Computed values

compound	symmetry	system	theory	remark	conduction-band effective mass [mₑ]
SnGeS2Se2	Cm	sheet, number of layers: 2	HSE06+D3	doubtful	0.35
FrK2AgAu2Bi2	C2/m	-	GAM	-	0.15
Ba2In2O5	C2/m	-	HISS	-	0.35
KCuTe	P-6m2	-	HISS	-	0.19
Pb3ZnSTeSe2	Amm2	-	DFT-HSE06	doubtful: it relaxed to a cell whose proportions differ from the given one's by over 8%	0.30
ScSe2	P-1	sheet, 1-layer slab	HISS+SOC	-	0.82
Cs2MgBr4	I4/mmm	-	DFT-PBEsol	-	0.36
CaBi2S4	R-3m	-	rVV10	-	0.26
Ta11NbSe48I4	P2	-	DFT-PBEsol	-	0.93
CsRbAs3	Fmmm	-	DFT-PBEsol	doubtful	0.55
Al2SeSTe	Cc	-	WC	doubtful	0.39
Te2SeO7	Pmn21	sheet, 1-layer slab	rVV10	-	1.49
Hf3PtS8	P2/m	sheet, 1-layer slab	optB88-vdW	-	0.57
YScSe2O6F2	Pm	-	EV93	-	2.30
InSO3H	P-1	-	DFT-r2SCAN	-	0.77
FrK2As	Fm-3m	-	mBEEF	-	0.16